Simulation summary

HSE06 run on InGaZnO4 (space group P2/m), Al on Ga's site next to interstitial F, Ga and Zn ordered in rows, charge +2, spin 3/2, about C1 symmetry, nucleus: O with 1 Ga at 1.91 Å and 2 Zn at 2.04 Å, 5.87 Å from the atom with the most spin finished: p-orbital spin population in the atom's PAW sphere = 0.582 electrons
PBEsol on HSE06 geometries run on bixbyite In2O3, Cr_In center, charge 0, spin 3/2, on the In site with 6 O at a mean 2.18 Å, about S6 symmetry, nucleus: In with 6 O at 2.13 to 2.23 Å, 3.31 Å from the atom with the most spin, mean of 6 alike (remark: the isotropic part lacks core polarization) finished: indium-115 isotropic HFC constant = 93.0 MHz, anisotropic ¹¹⁵In hyperfine interaction constant b (A∥ = a + 2b) = 1.16 MHz
HISS run on Si vacancy with added 3 H near the interface of SiO2 on the polar faces of 4H-SiC, at a depth of 3.2 Å in 4H-SiC, measured from interface 1 between its Si face (0001) and SiO2 (remark: one site in one model; the same calculation in HSE06 missed its lab check) finished: (0/-1) charge transition level above the VBM of 4H-SiC = 1.80 eV
r²SCAN+rVV10 on r²SCAN geometries run on interstitial La in amorphous LaAlO3, EF − E_VBM = Eg/2 (remark: not checked against measurements; a learned potential made the glass) finished: thermodynamically stable charge state = 3 e
r²SCAN with HSE06 band edges + a polaron self-interaction correction run on α-Al2O3 (space group R-3c), Zn on Al's site, in the growth that favours it most, with chemical potentials relative to the elements of -2.65 eV for Zn and -6.62 eV for Al (remark: not checked against measurements) finished: defect formation energy of the 0 charge state for EF at the valence band edge = 2.15 eV
HSE06 run on diamond cubic Si, Mg_Si center, minimum-energy configuration at every charge state finished: relaxation volume in charge state 0 = 11.7 Å³, biaxial strain coefficient of the formation energy, (001) plane, tensile strain positive, charge state q = 0 = -90 meV/%, lowest slope of formation energy vs. tensile strain among defect orientations, uniaxial stress along [110], charge 0 = -67 meV/%, rate of change of the formation energy with uniaxial-stress tensile strain along [110], q = 0, highest value over orientations = -17 meV/%
ωB97M-V/C-PCM//B3LYP-D4 with no outer waters and a literature proton hydration energy run on dissociation of [Zn(OH)3(H2O)]⁻ into [Zn(OH)4]²⁻ and H⁺ in water (remark: the same calculation in ωB97M-V/SMD missed its lab check) finished: acid ionization constant (pK_a) at 25 °C = 19.4
LAK on r²SCAN geometries run on amorphous indium-gallium oxide (3:1 In:Ga), In atom (neighbours O at 2.07, 2.13, 2.15, 2.21, 2.27 and 2.43 Å; nearest metal Ga at 2.94 Å; 4.46 Å from the defect) at an O vacancy holding one H (charge 0; as H on metal; the missing O was bonded to 2 In and 1 Ga; nearest metals In at 2.0 Å, In at 2.1 Å, In at 3.4 Å, In at 3.5 Å and In at 3.7 Å) (remark: a learned potential made the glass; this form is never the stable one in HSE06) finished: s-orbital spin population in the atom's PAW sphere = 0.001 electrons, p-orbital spin population in the atom's PAW sphere = 0.000 electrons, on-site d spin population (PAW sphere) = 0.001 electrons
HSE06 + Boltzmann transport with a constant mean free path run on orthorhombic CdPd2Ca2 (space group Immm), r2SCAN-relaxed structure, a < b < c (remark: not checked against measurements) finished: orbital magnetoresistance with the field perpendicular to the current (three-axis average, field × mean free path = 100 T nm) = 1.4 %, orbital magnetoresistance with the field perpendicular to the current (three-axis average, field × mean free path = 1000 T nm) = 33 %, longitudinal orbital magnetoresistance Δρ/ρ at Bℓ = 100 T nm, averaged over three axes = 0.71 %, longitudinal orbital magnetoresistance Δρ/ρ at Bℓ = 1000 T nm, averaged over three axes = 12 %
HSE06-D3(BJ)//r²SCAN+rVV10 run on (110) MgF2, reaction Mg(acac)* + F* + Sn(acac)2(g) → Mg(acac)2* + SnF(acac)(g) at a top Mg atom (originally bonded to 5 F), 1.58 nm² supercell (remark: not checked against measurements; a state may be metastable) finished: reaction energy for uptake of the ligand = -0.01 eV
r²SCAN+rVV10 run on TiO2/HfO2 superlattice (anatase structure, (001) orientation), 3 and 1 cation planes in turn, stress-free, space group C2, the ideal anatase cell's axes a ≤ b (remark: not checked against measurements; functionals disagree on whether it's polar; its symmetry isn't settled) finished: average Ti polar off-centering along a = 0.016 Å, mean polar displacement Δ_Ti along b = 0.016 Å, average polar shift of Ti in the c direction = 0.000 Å
a collision-limit estimate on ωB97M-V//PBE0-D3(BJ) run on gas-phase reaction AlMe2(Me-amd) → AlMe(Me-amd) + Me, Me-amd: N,N'-dimethylacetamidinato (remark: not checked against measurements) finished: log10 of an upper bound on the high-pressure rate constant in s⁻¹ at 200 °C = -22.4, log10 of an upper bound on the high-pressure rate constant in s⁻¹ at 300 °C = -15.3, log10 of an upper bound on the high-pressure rate constant in s⁻¹ at 400 °C = -10.3
B3LYP-D4/C-PCM run on Ge–Si bond cleavage in GeHF2-SiH3 (a cluster model of SiGe) by F⁻ in aqueous solution, with 3 extra explicit water molecules and 1 M etchant, via an associative route (remark: this method missed its lab check; B3LYP-D4 and ωB97M-V disagree, so the saddle may be misplaced; ωB97M-V's barriers for Ge and SiGe are far above those from measured etch rates) finished: free-energy increase ΔG at 25 °C between the two states identified by ωB97M-V as setting the barrier = 178.7 kJ mol⁻¹
rev-vdW-DF2 run on the reaction CH3C(CH)N* → CH3CN* + CH* on W(110) (remark: this method missed its lab check) finished: Ea from the adsorbed reactant = 0.64 eV
PBEsol + a Boltzmann size-effect model run on B20 AlPt (space group P213), single-crystalline, specularity parameter p = 0, average over crystal orientations (remark: not checked against measurements; its bulk resistivity comes from a calculation that missed its lab check; leaves out conduction by topological surface states) finished: 295 K resistivity of a square nanowire, 5 nm × 5 nm cross-section = 97.4 μΩ·cm, 295 K resistivity of a square nanowire, 10 nm × 10 nm cross-section = 60.9 μΩ·cm, 295 K resistivity of a square nanowire, 20 nm × 20 nm cross-section = 42.1 μΩ·cm, 295 K resistivity of a square nanowire, 50 nm × 50 nm cross-section = 30.6 μΩ·cm
ωB97M-V//ωB97X-D3(BJ) run on gas-phase ion-pair formation e⁻ + AlMe(OMe) → Al(OMe)⁺ + CH3⁻ + e⁻ (remark: not checked against measurements) finished: thermochemical threshold at 0 K = 10.03 eV